Simulation summary

r2SCAN run on rhombohedral PdCa4O6 in R-3c, #167 finished: shear modulus = 61 GPa, Young's modulus = 156 GPa
r²SCAN+U run on AgV2O6 in P-1 finished: energy of a vacancy of O in a face = -0.43 eV
r2SCAN run on rhombohedral PrCsS2 in R-3m, #166 finished: depth of the self-trapped hole's level = 0.55 eV, hole self-trapping energy = 0.12 eV
HSE06, as a correction to r²SCAN+rVV10 run on orthorhombic InYBa2Se5 (010) surface in Cmc2_1, #36 finished: ionisation energy by HSE06 at the most stable face = 6.30 eV, electron affinity by HSE06 = 4.26 eV
r2SCAN run on chalcopyrite CuGaSe2 in I-42d (remark: no self-trapped carrier was found) finished: hole self-trapping energy = 0.00 eV
r²SCAN+rVV10 run on Tl3TaSe2S2 in P-421m finished: energy of formation = -0.74 eV per atom
r2SCAN run on beta-Ta in P4_2/mnm, #136, Rh as a dilute alloying solute finished: heat of solution of Rh on Ta's site = -1.42 eV, heat of solution of Rh on Ta's site at saturation = 0.01 eV, change of volume by one atom of Rh on Ta's site = -5.9 Å³
r²SCAN+rVV10 run on orthorhombic ZrLi2Rb2Se4 in C222, #21 finished: shear modulus = 12 GPa, Young's modulus = 29 GPa